Computed values

CsUPuO$_{6}$ (space group Imma) / r2SCAN+U / mean net atomic charge of Cs from Bader analysis 0.93 e / mean net atomic charge of U from Bader analysis 3.05 e / mean net atomic charge of Pu from Bader analysis 2.67 e / mean net atomic charge of O from Bader analysis -1.11 e